Simulation summary

With r²SCAN+rVV10, we obtain for Zr(NEtMe)4 adsorbed on amorphous Al2O3 with 7.2 OH per nm² (associative (non-dissociative) adsorption at 0.45 nm⁻²) (remark: one small patch, and a learned potential made the glass; the surface is metastable, as it has a lower form; at best metastable, as a reacted form is lower in r2SCAN+rVV10; a bond of the surface opens) a q_ads (Bader, net) of 0.05 e and a vacuum-level change caused by the adsorbate of -0.52 eV.
Calculations on Mo(cyclo[CCHCHCHCH])(CO)2(NO)* on the Mo(321) surface with rev-vdW-DF2 yield a total net Bader charge summed over the adsorbate atoms of -3.59 e, a work function change upon adsorption at one adsorbate per 1.67 nm² of 0.08 eV and a highest harmonic vibrational frequency of the adsorbate of 3108 cm^-1.